First-principles data

[DFT (PBEsol)] RbPbSbBr2Cl4 (C2, No. 5) (remark: doubtful): directional harmonic mean hole mass ⟨1/mh*⟩⁻¹ = 3.211 mₑ
[DFT (PBEsol)] RbTlS5 (Cm, No. 8): directional harmonic mean hole mass ⟨1/mh*⟩⁻¹ = 1.239 mₑ, modulus of rigidity (Hill average) = 7.38 GPa, Young's modulus (Voigt–Reuss–Hill average) = 17.97 GPa, Voigt-Reuss-Hill Poisson ratio ν_VRH = 0.218, longitudinal sound speed in the polycrystalline material = 2.269 km/s
[DFT (LDA)] BaYAgS3 (Cmcm, No. 63): directional harmonic mean hole mass ⟨1/mh*⟩⁻¹ = 0.500 mₑ, modulus of rigidity (Hill average) = 33.73 GPa, Young's modulus (Voigt–Reuss–Hill average) = 85.83 GPa, Voigt-Reuss-Hill Poisson ratio ν_VRH = 0.273, longitudinal sound speed in the polycrystalline material = 4.531 km/s
[r2SCAN-L] ordered Mg0.75Hg0.25S (Cmmm, No. 65) (remark: doubtful): directional harmonic mean hole mass ⟨1/mh*⟩⁻¹ = 0.515 mₑ
[TASK] Li6AsBi (P-6m2, No. 187): directional harmonic mean hole mass ⟨1/mh*⟩⁻¹ = 0.382 mₑ
[SG4] ordered Cd0.2Zn0.8Te (Imm2, No. 44): directional harmonic mean hole mass ⟨1/mh*⟩⁻¹ = 0.210 mₑ
[DFT (r2SCAN)] SrCa2Te2Se (C2/m, No. 12): directional harmonic mean hole mass ⟨1/mh*⟩⁻¹ = 0.400 mₑ, enthalpy of mixing ΔH_mix from the P-3m1 end members SrCa2Te3 and SrCa2Se3 = 21.29 meV atom⁻¹
[r2SCAN+D3(BJ)] Rb2NbSeCl5 (I4mm, No. 107): directional harmonic mean hole mass ⟨1/mh*⟩⁻¹ = 1.261 mₑ
[DFT (PBEsol)] LaYIn2O6 (Pmn2_1, No. 31): directional harmonic mean hole mass ⟨1/mh*⟩⁻¹ = 1.103 mₑ, modulus of rigidity (Hill average) = 58.99 GPa, Young's modulus (Voigt–Reuss–Hill average) = 157.2 GPa, highest zone-center phonon frequency of the computed cell = 598.7 1/cm, enthalpy of mixing ΔH_mix from the Pnma end members LaInO3 and YInO3 = 2.820 meV atom⁻¹, Voigt-Reuss-Hill Poisson ratio ν_VRH = 0.332
[DFT (r2SCAN)] NaCaLaCl6 (P3, No. 143) (remark: doubtful): directional harmonic mean hole mass ⟨1/mh*⟩⁻¹ = 2.575 mₑ
[r2SCAN+rVV10] FeAuF6 (R-3, No. 148) (remark: doubtful): directional harmonic mean hole mass ⟨1/mh*⟩⁻¹ = 1.511 mₑ
[r2SCAN+D4] In2H2O2SeS (Pm, No. 6) (remark: doubtful): directional harmonic mean hole mass ⟨1/mh*⟩⁻¹ = 0.528 mₑ
[DFT (PBEsol)] LaAgO3 (Ama2, No. 40): directional harmonic mean hole mass ⟨1/mh*⟩⁻¹ = 2.054 mₑ, modulus of rigidity (Hill average) = 48.79 GPa, Young's modulus (Voigt–Reuss–Hill average) = 127.7 GPa, Voigt-Reuss-Hill Poisson ratio ν_VRH = 0.308, longitudinal sound speed in the polycrystalline material = 5.137 km/s
[TASK] Y2S2Se (Immm, No. 71): directional harmonic mean hole mass ⟨1/mh*⟩⁻¹ = 0.785 mₑ
[HLE17] Sr2MnI6 (P-31m) (remark: doubtful): directional harmonic mean hole mass ⟨1/mh*⟩⁻¹ = 1.005 mₑ
[DFT (PBEsol)] RbCdYBrCl5 (P1, No. 1) (remark: doubtful): directional harmonic mean hole mass ⟨1/mh*⟩⁻¹ = 5.753 mₑ
[rev-vdW-DF2] Ga2Al2BP5 (R3m, No. 160): directional harmonic mean hole mass ⟨1/mh*⟩⁻¹ = 0.279 mₑ
[optB88-vdW] MgPbF6 (Fm-3m, No. 225) (remark: doubtful): directional harmonic mean hole mass ⟨1/mh*⟩⁻¹ = 3.181 mₑ
[DFT (PBEsol)] ScAl2N3 (I-4m2, No. 119) (remark: doubtful): directional harmonic mean hole mass ⟨1/mh*⟩⁻¹ = 1.766 mₑ
[hybrid DFT (HSE06)] ZnHfS2O (Cc, No. 9): directional harmonic mean hole mass ⟨1/mh*⟩⁻¹ = 0.555 mₑ, modulus of rigidity (Hill average) = 50.99 GPa, Young's modulus (Voigt–Reuss–Hill average) = 133.3 GPa, highest zone-center phonon frequency of the computed cell = 678.2 1/cm, Voigt-Reuss-Hill Poisson ratio ν_VRH = 0.307, longitudinal sound speed in the polycrystalline material = 5.457 km/s
[mBJ] Al2BPAs2 (P3m1, No. 156): directional harmonic mean hole mass ⟨1/mh*⟩⁻¹ = 0.315 mₑ
[r2SCAN+D3(BJ)] strontium scandate (C2/m, No. 12) (remark: doubtful): directional harmonic mean hole mass ⟨1/mh*⟩⁻¹ = 3.054 mₑ
[DFT (PBEsol)] Ga2Al3N5 (R3m): directional harmonic mean hole mass ⟨1/mh*⟩⁻¹ = 0.564 mₑ
[DFT (PBEsol)] CsLiPtF6 (P312, No. 149) (remark: doubtful): directional harmonic mean hole mass ⟨1/mh*⟩⁻¹ = 6.109 mₑ
[rVV10] CaO4Br2 (Ccce): directional harmonic mean hole mass ⟨1/mh*⟩⁻¹ = 2.820 mₑ, modulus of rigidity (Hill average) = 21.45 GPa, Young's modulus (Voigt–Reuss–Hill average) = 54.01 GPa, Voigt-Reuss-Hill Poisson ratio ν_VRH = 0.259
[r2SCAN+D3(BJ)-ATM] ordered Mg0.25Cd0.75Te0.25S0.5Se0.25 (Pm, No. 6): directional harmonic mean hole mass ⟨1/mh*⟩⁻¹ = 0.465 mₑ
[PBEsol+D3(BJ)] NaAgS (F-43m, No. 216): directional harmonic mean hole mass ⟨1/mh*⟩⁻¹ = 0.220 mₑ, modulus of rigidity (Hill average) = 26.64 GPa, Young's modulus (Voigt–Reuss–Hill average) = 69.82 GPa, elastic stiffness coefficient c11 = 95.18 GPa, elastic stiffness coefficient c12 = 44.53 GPa
[rVV10] ZrTe2S6 (C2/m, No. 12) (remark: doubtful): directional harmonic mean hole mass ⟨1/mh*⟩⁻¹ = 0.397 mₑ
[DFT (PBEsol)] LiPN2 (I-42d, No. 122): directional harmonic mean hole mass ⟨1/mh*⟩⁻¹ = 1.210 mₑ, modulus of rigidity (Hill average) = 98.81 GPa, Young's modulus (Voigt–Reuss–Hill average) = 239.9 GPa, elastic stiffness coefficient c11 = 266.5 GPa, elastic stiffness coefficient c12 = 25.99 GPa
[WC] Ba2GaO3Cl (P4/nmm, No. 129): directional harmonic mean hole mass ⟨1/mh*⟩⁻¹ = 1.579 mₑ
[DFT (r2SCAN)] In3Al2GaN6 (C2/m, No. 12): directional harmonic mean hole mass ⟨1/mh*⟩⁻¹ = 0.584 mₑ, modulus of rigidity (Hill average) = 129.5 GPa, Young's modulus (Voigt–Reuss–Hill average) = 324.5 GPa, Voigt-Reuss-Hill Poisson ratio ν_VRH = 0.253, longitudinal sound speed in the polycrystalline material = 7.375 km/s
[r2SCAN+rVV10] ordered Cd0.2Mg0.6Zn0.2S0.4Te0.6 (Cm, No. 8): directional harmonic mean hole mass ⟨1/mh*⟩⁻¹ = 0.630 mₑ, enthalpy of mixing ΔH_mix from the Cm end members CdZn4S2Te3 and CdMg4S2Te3 = 37.35 meV atom⁻¹